[rev-vdW-DF2//r²SCAN+rVV10] Mo(CO)6 adsorbed on α-quartz SiO2(0001) with 9.7 geminal silanols per nm², coverage 0.70 per nm², intact (remark: the same calculation in r2SCAN+rVV10 missed its lab check): E_slab+ads − E_slab − E_ads,free = -0.44 eV
[LAK on r²SCAN geometries] InGaZnO4 in a low-density amorphous state at 4.75 g/cm³, Ga atom (neighbours O at 1.81, 1.82 and 1.91 Å; nearest metal In at 3.10 Å; 1.69 Å from the defect) with the most spin in its sphere at an O vacancy (charge +1; the missing O was bonded to 2 In and 1 Ga; nearest metals Ga at 1.7 Å, In at 2.0 Å, In at 2.3 Å, Ga at 3.3 Å and Zn at 3.8 Å) (remark: a learned potential made the glass; this form is never the stable one in HSE06): s-projected atomic spin population (PAW sphere) = 0.047 electrons, atomic p spin population (PAW sphere) = 0.055 electrons, d-orbital spin population in the atom's PAW sphere = 0.010 electrons